DFT results

Within DFT-r2SCAN, orthorhombic Cu2Ba2O5 (space group Pbam, orthorhombic) is found to have a ΔHf of -1.7 eV/atom.

La2Rh4Ge3P (space group P-4m2) was studied in DFT-r2SCAN, where its ΔHf equals -1.0 eV/atom.

InHf4N2S (space group P-6m2) was studied in DFT-r2SCAN, where its ΔHf equals -1.4 eV/atom.

monoclinic Fe4ErBaO7 (space group C2, monoclinic) was studied in r²SCAN+U, where its ΔHf equals -2.2 eV/atom.